Calculated properties

Hf3S4Se2, two-dimensional crystal, uniaxial ΔL/L_0 = +1% along the in-plane direction orthogonal to a shortest lattice vector / PBE / m_h* (harmonic average over directions): 0.219 mₑ / elastic strain energy: 0.827 meV/atom / in-plane uniaxial stress (+ tensile, − compressive): 0.725 N/m